- Ti4Pt3 (space group R-3), Hf substituting for Ti (site 2 of 3), 1 in 16: PBEsol DOS near EF (about ±0.4 eV) 1.074 states/eV per atom
- Cs2AgIrCl6 (space group Fm-3m), (110) surface, 14.2 Å film: HSE06 electron affinity χ 4.56 eV
- cubic Ra2CaSeO6 (space group #225): PET-MAD-S 1.6 (machine-learned potential) (remark: without LO-TO splitting) highest-frequency Γ mode without LO–TO splitting 601 1/cm
- (001) monoclinic Y6AuAg5 surface (space group #10), 7.6 Å thick: HSE06 work function Φ 3.25 eV
- orthorhombic AuCu5 (space group #65), neutral Cu vacancy defect (VCu) (site 1 of 3), cell size N_atoms = 36: HSEsol DOS near EF (about ±0.4 eV) 0.227 states/eV per atom
- tetragonal HfWO4 (space group #109): r²SCAN+D3(BJ)-ATM DOS near EF (about ±0.4 eV) 0.356 states/eV per atom
- (001) monoclinic InTeS surface (space group #14), 13.2 Å thick: MS-B86bl IP 5.36 eV
- FeCo5Pd2 (space group P3m1), (11-20) surface, 3.8 Å film: HSE06 (remark: doubtful: the cells may be in different spin or electronic states, so their differences needn't come from the stated change) DOS near EF (about ±0.2 eV) 0.165 states/eV per atom, spin polarization near the Fermi level 52.82 %, highest spin moment of any atom 3.365 μ_B
- monoclinic Ga4TeS3 (space group #8), isolated sheet, 2L: HSE06+D3 cleaving energy 0.20 J/m²
- tetragonal W2B (space group #140), substitutional Al on the W site (AlW), 1 in every 16 substituted: r²SCAN+SOC substitution energy 0.29 eV
- NiAu5, (100) slab, ~13 Å slab cut parallel to the {100} planes of the tetragonal parent structure: HSEsol+SOC (remark: doubtful) work function Φ 5.20 eV
- tetragonal FePd2Ni5 (space group #139), neutral Ni vacancy defect (VNi) (next to 4 Fe and 8 Ni), pure-element reservoirs, 32-atom supercell: HSE06 (remark: doubtful: it includes the strain energy of another functional's geometry) defect formation energy 1.09 eV
- orthorhombic SrZnGa2Sn (space group #44): OFR2 DOS near EF (about ±0.4 eV) 0.235 states/eV per atom
- MoSi2, (001) slab, with a thickness of about 8 Å: PBEsol work function Φ 4.48 eV
- LaBrI2 (space group Cmcm): rMS-RPBEl me* 2.49 m_e
- (110) tetragonal TiVZn4 surface (space group #123), 7.7 Å thick: PBEsol net magnetic moment μ 0.14 μB per atom